With hybrid DFT (HSE06), we obtain for Ta2W9Mo (space group P-3m1) (remark: doubtful: it includes the strain energy of another functional's geometry) an E_form of -0.07 eV/atom. Calculations on a Ga-for-Hg substitution (Ga_{Hg}) (4-fold site) in HgS (mercury sulfide) (space group Pmn21) (substitution level 1/12) with HSE06+D3(BJ) yield a computed largest spacing between adjacent energy levels near the Fermi level of 0.386 eV and a computed occupied-unoccupied gap of 0.000 eV. Experiment gives undoped HgS (α (cinnabar, hexagonal), P3121) a band gap of 2.0 eV. With optB88-vdW, we obtain for RhCoNiAl3 (11-20) (space group P3m1) (6.1 Å thin film) an electronic density of states near the Fermi level (within about 0.2 eV) of 0.537 states/eV per atom and a largest on-site spin moment of 0.001 Bohr magnetons. With DFT (r2SCAN), we obtain for Ta3W2Mo (100) (space group P2/m) (5.6 Å thin film) an electronic density of states near the Fermi level (within about 0.2 eV) of 0.911 states/eV per atom. Calculations on Ti2MoGa2 (101) (space group P4/mbm) (12.1 Å thin film) with r2SCAN+SOC (remark: doubtful: it includes the strain energy of another functional's geometry) yield a γ_surf of 2.18 J m⁻². With DFT (LDA), we obtain for ZnGa2SiAs4 (space group I-42m) a direction-averaged hole mass mh (harmonic mean) of 0.135 m_0, a Voigt–Reuss–Hill shear modulus of 46.66 GPa, a Hill Young's modulus EH of 116.3 GPa, an elastic modulus C11 of 120.3 GPa, an elastic modulus C12 of 53.84 GPa and an elastic modulus C13 of 55.16 GPa. Calculations on PtSe2Br2 (space group C2/m) with r2SCAN+D3(BJ) (remark: doubtful) yield a conduction-band effective mass of 1.21 m_0. Calculations on ScGe3 (001) (space group Cmcm) (3.8 Å thin film) with hybrid DFT (HSE06) yield an electronic density of states near the Fermi level (within about 0.2 eV) of 0.189 states/eV per atom. With DFT (LDA), we obtain for In2Se5 (space group C2/m) a computed band gap of 0.62 eV. With DFT (PBEsol), we obtain for an Ag-for-Mo substitution (Ag_{Mo}) in Ta2WMo (space group F-43m) (substitution level 1/8) (remark: doubtful) a substitution energy E_sub of 2.10 eV. With DFT (r2SCAN), we obtain for a Mo-for-vanadium substitution (Mo_{V}) in VFe4AlSi2 (space group R-3m) (substitution level 1/4) a substitution energy E_sub of 2.04 eV. With hybrid DFT (HSE06), we obtain for NbCoB2 (010) (space group Pnma) (7.9 Å thin film) (remark: doubtful: it includes the strain energy of another functional's geometry) a γ_surf of 3.53 J m⁻². Calculations on the (010) surface plane of TlF (thallium(I) fluoride) (space group Pmmn) (4.4 Å thin film) with DFT (r2SCAN) yield a conduction band minimum below the vacuum level of 2.35 eV. With hybrid DFT (HSE06), we obtain for a Mn-for-Zr substitution (Mn_{Zr}) (8-fold site) in Zr5Ge3 (space group P63/mcm) (substitution level 1/20) a substitution energy E_sub of 1.38 eV. With r2SCAN+rVV10, we obtain for a neutral Pt-on-Co antisite defect (Pt_{Co}) (next to 2 Co, 6 Ni and 4 Pt) in Co3Pt2Ni3 (space group P-4m2) (32-atom supercell) an electronic density of states near the Fermi level (within about 0.4 eV) of 0.839 states/eV per atom, a spin polarization near EF of -65.22 %, a net spin magnetisation per cell of 35.1 Bohr magnetons and a largest on-site spin moment of 2.148 Bohr magnetons. With GAM, we obtain for Ta2IrNiSi4 (space group Pm) a computed band gap of 0.00 eV.